1. PdPS in P213, neutral S vacancy, 24-atom cell: PBEsol DOS near E_F (about ±0.4 eV) 0.447 states/eV per atom
2. TiSi3C4 in Amm2, No. 38, vanadium-on-Ti substitution, 1 in every 6 substituted: HSE06 calculated E_gap (HOMO-LUMO) 1.364 eV, net μ_spin per cell 1 μB, highest spin moment of any atom 0.848 μB
3. MnNi4Si2Ge4 in I-42m, No. 121: HSE06 DOS near E_F (about ±0.4 eV) 0.279 states/eV per atom, spin polarisation near the Fermi level -13.34 %, highest spin moment of any atom 4.417 μB
4. Mg2Sc3Hf in P4/mmm, No. 123: PBEsol (remark: doubtful) Hill-averaged Poisson ratio 0.246
5. ordered ScTiCu4In0.5Ga1.5 in I4/mmm, No. 139: PBEsol DOS near E_F (about ±0.4 eV) 0.619 states/eV per atom, spin polarisation near the Fermi level 13.04 %, highest spin moment of any atom 0.280 μB, energy of mixing ΔE_mix (reference states: ScTiCu4In2 and ScTiCu4Ga2, both in space group P4/mmm) 10.30 meV/atom
6. WPt2Ni, (100)-oriented film, approximately 10 Å in thickness, {110}-oriented in the parent tetragonal frame, palladium in place of the outermost nickel: HSE06 WF 5.37 eV
7. HfPd2Sn, (110)-oriented film, film thickness ~9 Å: HSE06 calculated band gap E_g 0.00 eV
8. Sr4PbSe5(100) surface in I4/m, No. 87, 19.6 Å thick: BEEF-vdW (remark: doubtful: it includes the strain energy of another functional's geometry) γ_surf 0.50 J m⁻²